Computed values

NbP (P6̄m2), (112̄0) face, 6.6 Å thick layer by PBEsol => work function 4.11 eV
wurtzite AlN (P63mc), (11-20) surface, 6.3 Å film by vdW-DF-C09 => calculated band gap 2.74 eV [experiment: bulk AlN (2H, P63mc): band gap 6.2 eV (direct)]
gamma-TiCu, (001) face, 5.8 Å thick layer by LDA => surface energy σ 3.29 J/m^2
stishovite (SiO₂) (P4₂/mnm), neutral vacancy on the silicon sublattice (V_Si), 24-atom host supercell, O-rich regime by LDA (remark: doubtful: it includes the strain energy of another functional's geometry) => defect formation enthalpy ΔH_f 4.76 eV
chalcopyrite AgInS2 (I-42d), (110) surface, 8.4 Å film by LDA => calculated minimum direct energy gap 1.252 eV [experiment: bulk AgInS2 (chalcopyrite, I-42d): band gap 1.9 eV (direct, at unspecified low temperature, electroreflectance)]
Lu₂O₃ (R3̄c) by r2SCAN => m_e* 0.41 m_e
Si₉C (R3m), (112̄0) face, 7.4 Å thick layer by r2SCAN => work function 5.12 eV
C11b WSi₂ by PBEsol => length of lattice vector a 3.207 Å, unit cell dimension c 7.827 Å, D_calc 9.904 g/cc, average nearest-neighbor distance 2.598 Å, closest atom–atom distance 2.591 Å [experiment: a = 3.212, c = 7.835 Å (MoSi2 type), density 9.86 g/cm³]